Simulation summary

We ran rev-vdW-DF2+U+SOC on Ba2RuFeO6 [Fm-3m] and found that its net magnetization is 0.72 μB per atom.

When Fe1 Rh4 Zr1 [F4̄3m] is calculated with DFT (r2SCAN), the net magnetization is 0.76 μB per atom.